## dissociation of adsorbed H₂ into 2 adsorbed H atoms on Mo(110) at a Cl precoverage of 8.9 nm⁻², periodic surface cell of 1.12 square nanometres
rev-vdW-DF2 results
remark: this method missed its lab check on clean surfaces' barriers
activation barrier from the adsorbed reactant: 0.57 eV
energy of the transition state relative to the gas-phase reactant: 0.52 eV

## reaction TiCpCl* → Ti(Cp)* + Cl* on Si-terminated C49-TiSi2(021) (axes a < c < b)
rev-vdW-DF2 results
remark: this method missed its lab check; the surface itself rearranges; the saddle has no imaginary mode on a rigid slab; the barrier may be far too high, as the path may not begin at the reactant's lowest pose
activation barrier from the adsorbed reactant: 0.60 eV